First-principles data

LuScAl4S8 (C2/m) | r²SCAN | volume per atom: 19.6 Å³/atom
AgRhF4 (Cmmm, #65) | optB88-vdW | volume per atom: 14.6 Å³/atom
TaGa2F8 (C2/m, #12) | rVV10 (remark: doubtful: two programs disagree under rVV10) | volume per atom: 14.9 Å³/atom
Rb2CaCl2I2 (I4/mmm) | r²SCAN | volume per atom: 38.4 Å³/atom
Co2HfSi2 (I4/mmm, #139) | PBEsol | volume per atom: 13.0 Å³/atom
Ni5Sn (Cmmm) | PET-OMat-S (machine-learned potential) | volume per atom: 12.2 Å³/atom
HfNi4 (I4/m, #87) | MACE-MPA-0 (machine-learned potential) | volume per atom: 12.6 Å³/atom
Si3Se4 (Pbam), +0.8% uniaxial strain along [010] | PBEsol (remark: doubtful: it relaxed to a cell whose proportions differ from the given one's by over 8%) | volume per atom: 20.6 Å³/atom
half-Heusler ZrRhBi | PBEsol+SOC | volume per atom: 21.5 Å³/atom
Fe3CoNi2 (Pmmm) | optPBE-vdW | volume per atom: 11.4 Å³/atom
ZrIr7 (Fm-3m, #225) | r²SCAN | volume per atom: 14.8 Å³/atom
ordered Ga0.75Al0.25P0.5Sb0.5 (P3m1, #156) | optPBE-vdW | volume per atom: 25.7 Å³/atom
ordered Mg0.25Cd0.75S0.5Te0.5 (Fmm2, #42) | PBEsol | volume per atom: 28.7 Å³/atom
Ni2CuAl3 (Cmmm, #65) | r²SCAN+rVV10 | volume per atom: 12.0 Å³/atom
ordered Sn0.5Ge0.4Si0.1 (R3m, #160) | LDA | volume per atom: 27.1 Å³/atom
GaAl2P2As (Imm2) | mBEEF | volume per atom: 21.2 Å³/atom